Computed values

When the reaction [S]* + TaCl5 → Cl* + [S]TaCl4* at a full inhibitor layer of butanethiol (bound by BuSH → C4H9* + S* + ½ H2; 2.7 per nm²) on clean W(110) surface (1.48 nm² of surface per supercell) is calculated with rev-vdW-DF2//r2SCAN+rVV10 (remark: not checked against measurements), the reaction energy (from the separated reactants to the adsorbed products) is -0.37 eV.